tetragonal Ir2AgNi (space group P4mm) by DFT-PBE -> volume 14.4 Å³ per atom